We ran r2SCAN+D3(BJ)-ATM on ZrLi₂AgNaO₄ [Cm, No. 8] (remark: doubtful: it includes the strain energy of another functional's geometry) and found that its energy of mixing from Na2Li2ZrO4 and Ag2Li2ZrO4 in the C2/m structure is 2.418 meV/atom.